Computed values

Q: What does optB88-vdW give for a (110) film of Hf2RhZn (about 9 Å thick, with Au for the outermost Rh)?
A: The electronic density of states near the Fermi level (within about 0.2 eV) is 0.980 states/eV per atom.

Task: estimate the HSE06 result for monoclinic Pd₇Cu₂ in No. 12.
Answer: volume 14.3 Å3/atom

Q: What does LDA give for hexagonal SrPt₃Si₂ in No. 191?
A: The formation energy from the elements is -0.89 eV atom⁻¹.

Task: estimate the MACE-MPA-0 (machine-learned potential) result for Fe2Rh8Zn2Sn3Pb in I4/mmm.
Answer: formation energy from the elements -0.31 eV atom⁻¹

Q: What does r²SCAN give for a Ru substitutional on Fe in cubic FeIr₃ in No. 221 (sublattice concentration 1/8)?
A: The electronic density of states near the Fermi level (within about 0.4 eV) is 0.860 states/eV per atom, the degree of spin polarisation around E_F is 15.55 %, the total spin moment m_s of the cell is 26.88 μ_B and the largest on-site spin moment is 3.397 μ_B.

Q: What does SevenNet-0 (machine-learned potential) give for a neutral Ti-on-In antisite defect in hexagonal Ti₄ZnInN₂ in No. 187 (relative to the pure elements, supercell of 32 atoms)?
A: The formation energy is 0.44 eV.

Task: estimate the HSE06 result for the (11-20) surface of BaTlSb in P63mc (9.7 Å film).
Answer: VBM depth below vacuum 3.58 eV

Q: What does PBEsol give for orthorhombic samarium scandate (SmScO₃) in No. 62?
A: The formation energy from the elements is -3.39 eV atom⁻¹.